{"compound": "gas-phase reaction MoHCp(CO)3 → MoCp(CO)3 + H", "method": "CCSD(T)//PBE0-D3(BJ)", "remark": "not checked against measurements", "enthalpy of reaction at 298 K [kJ/mol]": 286.7}
{"compound": "the gas-phase abstraction Pt(MeCp)(CH3)3 + OH → Pt(MeCp)(CH2)(CH3)2 + H2O", "method": "ωB97M-V//ωB97X-D3(BJ)", "remark": "this method missed its lab check on transition metals' reaction enthalpies", "ΔH_rxn at 298 K [kJ/mol]": -72.3, "Gibbs free energy of the products relative to the reactants at 100 °C and 1 bar [kJ/mol]": -76.3, "Gibbs free energy of the products relative to the reactants at 200 °C and 1 bar [kJ/mol]": -77.7, "Gibbs free energy of the products relative to the reactants at 300 °C and 1 bar [kJ/mol]": -79.3, "Gibbs free energy of the products relative to the reactants at 400 °C and 1 bar [kJ/mol]": -80.9}
{"compound": "gas-phase reaction AlMe2(OMe) → AlHMe2 + HCHO", "method": "r2SCAN-D4//PBE0-D3(BJ)", "remark": "not checked against measurements", "enthalpy of reaction at 298 K [kJ/mol]": 234.1}
{"compound": "gas-phase reaction HfCl3(OtBu) → HfCl3(OH) + Me2C=CH2", "method": "CCSD(T)//PBE0-D3(BJ)", "remark": "not checked against measurements", "enthalpy of reaction at 298 K [kJ/mol]": 84.3}
{"compound": "the gas-phase abstraction Pt(acac)2 + H → Pt(CH3C(O)CHC(CH2)O)(acac) + H2", "system": "acac: acetylacetonate", "method": "r2SCAN-D4//ωB97X-D3(BJ)", "remark": "the same calculation in ωB97M-V missed its lab check on transition metals' reaction enthalpies", "ΔH_rxn at 298 K [kJ/mol]": -60.1}
{"compound": "gas-phase reaction Zr(NMe2)4 + H2S → Zr(NMe2)3(SH) + HNMe2", "method": "ωB97M(2)//PBE0-D3(BJ)", "remark": "not checked against measurements", "enthalpy of reaction at 298 K [kJ/mol]": -47.5}
{"compound": "gas-phase reaction Zr(CH3)2Cp2 → Zr(CH2)Cp2 + CH4", "method": "ωB97M(2)//PBE0-D3(BJ)", "remark": "not checked against measurements", "enthalpy of reaction at 298 K [kJ/mol]": 144.6}
{"compound": "gas-phase reaction CH2CCO → CH2C + CO", "method": "r2SCAN-D4//PBE0-D3(BJ)", "remark": "not checked against measurements", "enthalpy of reaction at 298 K [kJ/mol]": 234.6}
{"compound": "the gas-phase reaction SrCp2 + NH3 → SrCp(NH2) + CpH", "method": "r2SCAN-D4//PBE0-D3(BJ)", "remark": "not checked against measurements", "enthalpy of reaction at 298 K [kJ/mol]": 156.6}
{"compound": "gas-phase reaction SnEt2 → SnHEt + C2H4", "method": "PBE0-D3(BJ)", "remark": "not checked against measurements", "enthalpy of reaction at 298 K [kJ/mol]": 121.7, "ΔS of reaction at T = 298 K and p = 1 bar [J/(mol K)]": 152}
{"compound": "gas-phase reaction SiClI3 → SiClI2 + I", "method": "optB88-vdW//PBE0-D3(BJ)", "enthalpy of reaction at 298 K [kJ/mol]": 256.3}
{"compound": "the gas-phase oxidative addition NbCp(CO)3 + HCl → NbHCpCl(CO)3", "method": "PBE0-D3(BJ)//ωB97X-D3(BJ)", "remark": "the same calculation in ωB97M-V missed its lab check on transition metals' reaction enthalpies", "ΔH_rxn at 298 K [kJ/mol]": -156.2}
{"compound": "the gas-phase reaction GeMe3(iPr) → GeHMe3 + propene", "method": "ωB97M-V//PBE0-D3(BJ)", "remark": "not checked against measurements", "enthalpy of reaction at 298 K [kJ/mol]": 103.9, "Gibbs free energy of reaction at 298 K and 1 bar [kJ/mol]": 55, "Gibbs free energy of reaction at 500 K and 1 bar [kJ/mol]": 21, "Gibbs free energy of reaction at 700 K and 1 bar [kJ/mol]": -13}
{"compound": "the gas-phase reaction TeH(NEtMe) → Te + HNEtMe", "method": "r2SCAN-D4//PBE0-D3(BJ)", "remark": "not checked against measurements; spin-orbit coupling is treated only roughly", "enthalpy of reaction at 298 K [kJ/mol]": 53.9}
{"compound": "gas-phase silyl group transfer between HfI₄ and SiH₄ producing Hf(SiH₃)I₃ and HI", "method": "ωB97M-V//ωB97X-D3(BJ)", "remark": "not checked against measurements", "ΔH_rxn at 298 K [kJ/mol]": 186.6, "Gibbs free energy of the products relative to the reactants at 100 °C and 1 bar [kJ/mol]": 175.3, "Gibbs free energy of the products relative to the reactants at 200 °C and 1 bar [kJ/mol]": 172.1, "Gibbs free energy of the products relative to the reactants at 300 °C and 1 bar [kJ/mol]": 168.6, "Gibbs free energy of the products relative to the reactants at 400 °C and 1 bar [kJ/mol]": 165.0}
{"compound": "bimolecular gas-phase exchange Nb(CH₃O)₅ + Al(CH₃)₃ → Nb(CH₃O)₄(CH₃) + Al(CH₃O)(CH₃)₂", "method": "ωB97M-V//ωB97X-D3(BJ)", "remark": "not checked against measurements", "ΔH_rxn at 298 K [kJ/mol]": -7.7, "Gibbs free energy of the products relative to the reactants at 100 °C and 1 bar [kJ/mol]": -14.2, "Gibbs free energy of the products relative to the reactants at 200 °C and 1 bar [kJ/mol]": -15.9, "Gibbs free energy of the products relative to the reactants at 300 °C and 1 bar [kJ/mol]": -17.7, "Gibbs free energy of the products relative to the reactants at 400 °C and 1 bar [kJ/mol]": -19.4}
{"compound": "the gas-phase reaction ZnH(iBu) → ZnH2 + Me2C=CH2", "method": "PBE0-D3(BJ)", "remark": "not checked against measurements", "enthalpy of reaction at 298 K [kJ/mol]": 97.5, "ΔS of reaction at T = 298 K and p = 1 bar [J/(mol K)]": 139}
{"compound": "gas-phase reaction Si(CH3)3(NHSi(CH3)3) + Si(O)(OSiH3)3 → Si(CH2)(CH3)2(NHSi(CH3)3) + Si(OH)(OSiH3)3", "system": "second reactant: a molecular model of a non-bridging oxygen, which is an Si-O radical; surface modeled: silica", "method": "ωB97M-V//ωB97X-D3(BJ)", "remark": "not checked against measurements", "ΔH_rxn at 298 K [kJ/mol]": -84.3, "Gibbs free energy of the products relative to the reactants at 100 °C and 1 bar [kJ/mol]": -85.8, "Gibbs free energy of the products relative to the reactants at 200 °C and 1 bar [kJ/mol]": -86.8, "Gibbs free energy of the products relative to the reactants at 300 °C and 1 bar [kJ/mol]": -88.0, "Gibbs free energy of the products relative to the reactants at 400 °C and 1 bar [kJ/mol]": -89.4}
{"compound": "gas-phase reaction GaMe3 + HF → GaMe2F + CH4", "method": "PBE0-D3(BJ)", "enthalpy of reaction at 298 K [kJ/mol]": -119.4, "ΔS of reaction at T = 298 K and p = 1 bar [J/(mol K)]": -2}
{"compound": "homogeneous gas reaction RuO₄ + H₂ → RuH(O)₃(OH) (addition route)", "method": "PW6B95-D3(BJ)//ωB97X-D3(BJ)", "remark": "not checked against measurements; a species has a lower, rearranged form", "ΔH_rxn at 298 K [kJ/mol]": 47.3}
{"compound": "the gas-phase protolysis SiH2Cl2 + (CH3)3CNH2 → SiH2ClNHC(CH3)3 + HCl", "method": "CCSD(T)//ωB97X-D3(BJ)", "ΔH_rxn at 298 K [kJ/mol]": 21.0}
{"compound": "gas-phase silyl group transfer between WCl₅ and SiH₄ producing W(SiH₃)Cl₄ and HCl", "method": "PBE0-D3(BJ)//ωB97X-D3(BJ)", "remark": "not checked against measurements; strong spin-orbit coupling is left out", "ΔH_rxn at 298 K [kJ/mol]": 65.5}
{"compound": "gas-phase reaction SiMeCl3 + H2O → SiMeCl2(OH) + HCl", "method": "CCSD(T)//PBE0-D3(BJ)", "enthalpy of reaction at 298 K [kJ/mol]": -18.7}
{"compound": "the gas-phase ligand exchange NbF5 + Al(C2H5)3 → Nb(C2H5)F4 + Al(C2H5)2F", "method": "PW6B95-D3(BJ)//ωB97X-D3(BJ)", "remark": "not checked against measurements", "ΔH_rxn at 298 K [kJ/mol]": -57.5}
{"compound": "the gas-phase protolysis MoCl4 + HN(CH3)2 → Mo(N(CH3)2)Cl3 + HCl", "method": "r2SCAN-D4//ωB97X-D3(BJ)", "remark": "the same calculation in ωB97M-V missed its lab check on transition metals' reaction enthalpies", "ΔH_rxn at 298 K [kJ/mol]": 13.2}
{"compound": "gas-phase reaction NiF2 + NH3 → NiF(NH2) + HF", "method": "CCSD(T)//PBE0-D3(BJ)", "remark": "not checked against measurements; the program warned about an electronic state; a large T1 diagnostic", "enthalpy of reaction at 298 K [kJ/mol]": 13.6}
{"compound": "gas-phase reaction SiI3OCH3 → SiIOCH3 + I2", "method": "RPBE//PBE0-D3(BJ)", "remark": "not checked against measurements", "enthalpy of reaction at 298 K [kJ/mol]": 221.5}
{"compound": "gas-phase reaction Te(tBu)2 + NH3 → Te(tBu)(NH2) + isobutane", "method": "PBE0-D3(BJ)", "remark": "not checked against measurements", "enthalpy of reaction at 298 K [kJ/mol]": 11.4, "ΔS of reaction at T = 298 K and p = 1 bar [J/(mol K)]": 27}
{"compound": "homogeneous gas reaction MoO₂F₂ + SiH₄ → MoH(O)(SiH₃O)F₂ (addition route)", "method": "PBE0-D3(BJ)//ωB97X-D3(BJ)", "remark": "not checked against measurements", "ΔH_rxn at 298 K [kJ/mol]": -39.0}
{"compound": "oxidative addition Ir(CH₂CHCH₂)(CO)₂(g) + SiH₂Cl₂(g) → Ir(CH₂CHCH₂)(SiH₂Cl)Cl(CO)₂(g)", "method": "PBE0-D3(BJ)//ωB97X-D3(BJ)", "remark": "the same calculation in ωB97M-V missed its lab check on transition metals' reaction enthalpies", "ΔH_rxn at 298 K [kJ/mol]": -33.9}
{"compound": "bimolecular gas-phase exchange CrO₂Cl₂ + Al(CH₃)₃ → CrO₂(CH₃)Cl + Al(CH₃)₂Cl", "method": "PW6B95-D3(BJ)//ωB97X-D3(BJ)", "remark": "not checked against measurements; a species has a lower, rearranged form", "ΔH_rxn at 298 K [kJ/mol]": -90.0}
{"compound": "gas-phase reaction HfBr4 → HfBr3 + Br", "method": "ωB97M(2)//PBE0-D3(BJ)", "remark": "not checked against measurements", "enthalpy of reaction at 298 K [kJ/mol]": 437.1}